MoTiHf2Si4 (Pm) was studied in PBE, where its density of electronic states g(E) within roughly 0.2 eV on either side of the Fermi level equals 0.542 states/eV per atom.

Within LDA, ordered Si2.5Ge0.5C2 (R3m) (under 5 GPa pressure) is found to have a density of electronic states g(E) within roughly 0.2 eV on either side of the Fermi level of 0.222 states/eV per atom.

GaInNAs (Pmm2) (-2% isotropic strain within the (100) plane) was studied in SCAN, where its density of electronic states g(E) within roughly 0.2 eV on either side of the Fermi level equals 0.158 states/eV per atom and its mean Fermi velocity ⟨vF⟩ equals 3.917 10⁵ m/s.

SnTaTiS6 (P3m1) (under 4 GPa pressure) was studied in PBE+D3(BJ), where its density of electronic states g(E) within roughly 0.2 eV on either side of the Fermi level equals 0.260 states/eV per atom.

ruthenium was studied in revTPSS, where its density of electronic states g(E) within roughly 0.2 eV on either side of the Fermi level equals 0.776 states/eV per atom and its mean Fermi velocity ⟨vF⟩ equals 6.920 10⁵ m/s.

Within r2SCAN, MgHg2N2 (P-3m1) is found to have a density of electronic states g(E) within roughly 0.2 eV on either side of the Fermi level of 0.374 states/eV per atom.

PtPd3Ge4 (Pm) (-2% biaxial strain in the (001) plane) was studied in PBEsol, where its density of electronic states g(E) within roughly 0.2 eV on either side of the Fermi level equals 0.313 states/eV per atom, its energy relative to the unstrained structure equals 7.636 meV/atom and its mean in-plane normal stress in the tension-positive convention equals -3.863 GPa.

niobium carbide (P-6m2) (with the lattice vectors of NbN) was studied in rSCAN, where its density of electronic states g(E) within roughly 0.2 eV on either side of the Fermi level equals 0.690 states/eV per atom and its mean Fermi velocity ⟨vF⟩ equals 4.223 10⁵ m/s.